We ran G0W0@r2SCAN, before the exciton on Ti3Ca2O8 (space group C2/m) and found that its theoretical QP gap Eg (G₀W₀, no e–h interaction) is 4.94 eV.
We ran r²SCAN on Ga4Ti2Sc (space group I4/mmm) and found that its enthalpy of formation is -0.58 eV per atom.